Calculated properties

| compound | method | remark | distance to the nearest Cu atom (at the easiest hop's saddle) [Å] | height above the clean surface's outermost atom (at the easiest hop's saddle) [Å] | Bader charge (at the easiest hop's saddle) [e] | magnitude of its Hirshfeld spin moment (at the easiest hop's saddle) [μB] |
|---|---|---|---|---|---|---|
| Co monomer on Cu(100) with a quarter of the first-layer atoms replaced by Ge | r2SCAN+rVV10 | the added element's arrangement is assumed | 2.31 | 1.66 | 0.22 | 2.17 |